[r2SCAN] oxygen vacancy with incorporated nitrogen near the interface between amorphous SiO2 and the amorphous InGaZnO4 beneath it, 1.6 Å into the a-SiO2 from interface 1 (remark: one site in one model; shallow levels aren't counted): thermodynamically stable charge state with E_F at the valence band maximum of amorphous InGaZnO4 = 0.00 e, q(E_F = E_CBM), a-InGaZnO4 = -1 e